Calculated properties

GdNaRb₂H₆ (space group Fm3̄m) by r²SCAN → ΔE vs. competing phases 104 meV per atom
Zr₃₁CrO₁₅N₃₃ (space group P1) by r²SCAN → ΔE vs. competing phases 36 meV per atom, cohesive energy (E_coh) 7.05 eV per atom
TiSc₂O₅ (space group P2₁/c) by HSE → ΔE vs. competing phases -23 meV per atom
Co₃Th (space group R3̄m) by r²SCAN → ΔE vs. competing phases 28 meV per atom, density of states at the Fermi level 0.63 per eV per atom
Sn₅O₆ (space group P2₁/c) by r²SCAN+rVV10 (remark: with spin-orbit coupling) → ΔE vs. competing phases 42 meV per atom
RuRe₅N₂ (space group P2/m) by r²SCAN (remark: with spin-orbit coupling) → ΔE vs. competing phases 42 meV per atom
Zr19N20 (space group P-3m1) by r²SCAN → ΔE vs. competing phases 64 meV per atom, cohesive energy (E_coh) 7.09 eV per atom, density of states at the Fermi level 0.23 per eV per atom
InP₃N₆ (space group I4̄2d) by r²SCAN → ΔE vs. competing phases 7 meV per atom
Tc3P (space group C2/m) by r²SCAN → ΔE vs. competing phases 26 meV per atom
In₂Tl₂SiS₆ (space group I4/mcm) by r²SCAN+rVV10 → ΔE vs. competing phases 42 meV per atom
PtMg₁₆Ca₇F₄₈ (space group Cm) by r²SCAN0 → ΔE vs. competing phases 66 meV per atom
CsOsO4 (space group Pbcn) by r²SCAN+rVV10 (remark: with spin-orbit coupling) → ΔE vs. competing phases 31 meV per atom
Ga2Al4O9 (space group P-3c1) by r²SCAN → ΔE vs. competing phases 13 meV per atom
Sc₇LuLa₈SbAsSe₁₂S₈Br₂ (space group P1) by r²SCAN → ΔE vs. competing phases 48 meV per atom
Au₂Zr₄C₃ (space group R3̄m) by r²SCAN (remark: with spin-orbit coupling) → ΔE vs. competing phases 42 meV per atom
FeNi₄O₅ (space group I4/m) by r²SCAN+U → ΔE vs. competing phases 35 meV per atom
Pd3Pt3BeTe2 (space group P-62m) by r²SCAN → ΔE vs. competing phases 107 meV per atom, density of states at the Fermi level 0.49 per eV per atom
PbGaTlHf₄N₂ (space group P3m1) by r²SCAN → ΔE vs. competing phases 121 meV per atom, cohesive energy (E_coh) 5.69 eV per atom
Be₂Li₆O₅ (space group P1̄) by r²SCAN → ΔE vs. competing phases 16 meV per atom
Zr9Au4C6 (space group R-3m) by r²SCAN → ΔE vs. competing phases 39 meV per atom, cohesive energy (E_coh) 6.66 eV per atom, density of states at the Fermi level 0.50 per eV per atom
NaBaZrSbO6 (space group P4/nmm) by r²SCAN → ΔE vs. competing phases 6 meV per atom
ZrBi3 (space group P21/m) by r²SCAN+D4 (remark: with spin-orbit coupling) → ΔE vs. competing phases 52 meV per atom
Nb₄Na₁₃O₁₇ (space group P1̄) by r²SCAN → ΔE vs. competing phases 18 meV per atom
CaScHf3N5 (space group C2/m) by r²SCAN → ΔE vs. competing phases 25 meV per atom, density of states at the Fermi level 0.19 per eV per atom
PbAl₃CdAs₅ (space group P1) by r²SCAN → ΔE vs. competing phases 48 meV per atom
W₂V₂O₁₁ (space group P1̄) by r²SCAN+D4 → ΔE vs. competing phases 19 meV per atom
TiMnCa₂O₆ (space group P2₁/c) by r²SCAN → ΔE vs. competing phases 13 meV per atom, cohesive energy (E_coh) 5.95 eV per atom
Cu2WO4 (space group C2/c) by r²SCAN → ΔE vs. competing phases 30 meV per atom
MoSi₂N₄ (space group R3m) by r²SCAN+rVV10 → ΔE vs. competing phases -58 meV per atom, cohesive energy (E_coh) 6.12 eV per atom
WTi₃Ge₄Sb₄ (space group P4/nmm) by r²SCAN (remark: with spin-orbit coupling) → ΔE vs. competing phases 72 meV per atom
Mo₃Ni₂Na₂O₁₂ (space group Pna2₁) by r²SCAN+U → ΔE vs. competing phases -10 meV per atom
Be₆Mg₂Te₃Se₅ (space group Pm) by r²SCAN+rVV10 → ΔE vs. competing phases 58 meV per atom